Simulation summary

| crystal | space group | case | method | remark | result |
|---|---|---|---|---|---|
| GaN | - | Ni_Ga defect | DFT-HSE06 | this method missed its lab check | most positive thermodynamically stable charge state 0.00 e; minimum stable charge state -1 e |
| oxidative addition reaction Pt(CH3)2 + CH3OH → PtH(CH3O)(CH3)2 in the gas phase | - | - | transition-state theory with Eckart tunneling on PBE0-D3(BJ)//ωB97X-D3(BJ) | the same calculation in ωB97M-V missed its lab check on rates; may be far slower at low pressure | log10 k at 100 °C (high-pressure limit, k in cm³ molecule⁻¹ s⁻¹) -23.4; log10 k at 200 °C (high-pressure limit, k in cm³ molecule⁻¹ s⁻¹) -21.5; log10 k at 300 °C (high-pressure limit, k in cm³ molecule⁻¹ s⁻¹) -20.1; log10 k at 400 °C (high-pressure limit, k in cm³ molecule⁻¹ s⁻¹) -19.2 |
| tetragonal CaZn2Al2 | I4/mmm, #139 | r2SCAN structure | LAK + Boltzmann transport with a constant relaxation time | the same calculation in r2SCAN missed its lab check on Hall coefficients for a constant mean free path | ordinary low-field Hall coefficient R_H for B ∥ a at 295 K (negative for electrons) 0.956 ×10⁻¹⁰ m³/C; ordinary weak-field Hall coefficient at 295 K with the field along the c axis (negative for electron-like carriers) 0.413 ×10⁻¹⁰ m³/C; orientation-averaged normal Hall coefficient at 295 K (low field, negative for n-type conduction) 0.775 ×10⁻¹⁰ m³/C |
| asymmetric 35.4° Σ27 (1 -4 1)/(-11 -4 5) CSL boundary containing Ni in place of Al in CsCl-type NiAl | - | lowest arrangement found, 3.83 antisite atoms per nm² | LAK + Landauer transport | the same calculation in r2SCAN missed its lab check on pure metals' clean boundaries; includes any change in the boundary's own structure | excess specific resistance relative to the clean boundary 0.158 fΩ m² |
| the first transition state in the aqueous cleavage of the In-O bond of In(OH)2(H2O)-OSi(OH)3 (a cluster model of a silicate of In) by HF | - | 3 further explicit waters, etchant at 1 mol/L, a path on which the metal first binds the new group; at this point: In-F forms | B3LYP-D4/C-PCM | - | In–O_LG distance (LG: leaving group) 2.056 Å; imaginary frequency (absolute value) 114 cm⁻¹; forming In–F bond distance 2.762 Å; angle between the forming bond and the leaving-group bond 82 degrees |
| m-ZrO2 (100) slab in vacuum (P21/c, 6 cation layers) | - | 2×1 cell, bare | one-shot HSE06 on r2SCAN+rVV10 orbitals and geometries | not checked against measurements; the k-mesh can miss a band edge | mean electron affinity χ of the two faces, referenced to the bulk conduction band minimum 3.20 eV |
| wurtzite AlN with Ca on 16.7% of the cation sites and Zr on 16.7% of the cation sites | - | (0001) film at -2% biaxial strain, one quasi-random Al32Ca8Zr8N48 cell | DFT-r2SCAN | not checked against measurements | piezoelectrically stiffened longitudinal sound velocity along the c axis 8.57 km s⁻¹ |
| clean vicinal Si(001)-2×1 with rebonded SB steps | - | reaction SiH3Cl(g) → SiH2Cl* + H* (dissociative adsorption) at the two atoms of the upper terrace's last dimer (bare Si and bare Si), 4.73 nm² cell | HSE06-D3(BJ)//r2SCAN+rVV10 | not checked against measurements; the steps were kept buckled, though a level form with spins is lower in some methods | adsorption energy prior to reaction, negative for binding -0.52 eV; energy of reaction, from isolated reactants to product -2.31 eV |
| Ce-doped orthorhombic Pbcn Hf0.25Zr0.75O2 with 3.12% of cation sites doped | - | stress-free, one quasi-random Zr24Hf7CeO64 cell | HSE06 on r2SCAN+rVV10 geometries | not checked against measurements | ΔE vs. Pca2_1 36.9 meV per formula unit |
| amorphous InGaO_x (In/Ga = 1/2) | - | Ga atom (bonded to 5 O at 1.86 to 2.06 Å) (the lower in coupling of 2 such), defect-free, quenched sample 1 | DFT-r2SCAN | such values missed their lab check; a learned potential made the glass | nuclear quadrupole coupling constant C_Q of ⁷¹Ga -21.7 MHz; electric-field-gradient (EFG) asymmetry η 0.48 |
| Zn(C2H5)F(ads) → ZnF(ads) + C2H5(ads) on Rh(111) | - | - | rev-vdW-DF2 | the saddle is mainly another motion than the bond's breaking | TS Zn···C distance (bond cleavage) 2.03 Å; imaginary frequency of the transition state (magnitude, rigid slab) 59 cm⁻¹; net charge on the adsorbate at the saddle point (Bader partitioning) -0.05 e; zero-point energy contribution to the forward activation barrier -0.02 eV |
| Si–N bond cleavage by aqueous OH⁻ in the silicon nitride cluster model SiF3-N(SiH3)2 | - | 3 further explicit waters, etchant at 1 mol/L, associative path | DLPNO-CCSD(T)/CBS//B3LYP-D4 plus ωB97M-V/SMD solvation | this method missed its lab check; no saddle was found, so a constrained structure stands in for it; in ωB97M-V/SMD it lies below a neighboring minimum, so is no barrier from that side | Gibbs free energy of the first transition state (Si-O bond formation and H transfer) relative to the separated reactants at 25 °C 37.1 kJ mol⁻¹ |
| the gas-phase dissociation SeHEt → SeEt + H | - | - | ωB97M-V//ωB97X-D3(BJ) | not checked against measurements | bond cleavage energy at 0 K 3.16 eV |
| amorphous InGaZnO4 | - | H atom (neighbours Ga at 1.55 Å (which has 3 O); nearest O at 2.58 and 2.61 Å) at an O vacancy holding one H (charge -1; as H on metal; the missing O was bonded to 1 In, 1 Ga and 2 Zn; nearest metals Ga at 2.0 Å, In at 2.1 Å, Zn at 2.3 Å, Zn at 2.4 Å and In at 3.6 Å) | HSE06 on r2SCAN geometries | such values missed their lab check, which had only other elements; a learned potential made the glass; it may ionize in a larger cell; metals trap two of the electrons, and in HSE06 such forms are almost never as stable as charge +1 | quadrupolar coupling C_Q(²H) 0.076 MHz; electric-field-gradient (EFG) asymmetry η 0.14 |
| amorphous In-Ga-Zn-O (In:Ga:Zn = 2:1:1) | - | O atom (bonded to 2 In and 1 Zn; 2.77 Å from the defect) at an O vacancy (charge 0; the missing O was bonded to 3 In and 1 Zn; nearest metals Zn at 1.8 Å, In at 1.9 Å, In at 2.1 Å, In at 2.2 Å and In at 3.6 Å) | LAK on r2SCAN geometries | such values missed their lab check; a learned potential made the glass; includes a lasting rearrangement of the glass; the sign means little, as η is near 1 | C_Q (e²qQ/h) of ¹⁷O -2.32 MHz |
| oxygen interstitial close to the amorphous HfO2/amorphous In3GaZn2O8 interface | - | 2.8 Å into the amorphous HfO2 from interface 1, bonded to 3 Hf + 1 O at charge +2, bonded to 3 Hf at charge -2 | DFT-HSE06 | one site in one model; the defect moves or rebonds away from this site | spin-only total magnetic moment of the supercell, charge state -2 0.00 μ_B; closest-neighbor bond length of the O atom, to Hf, charge state -2 2.076 Å; net atomic charge on the O atom from IAO population analysis, charge state -2 -0.80 e |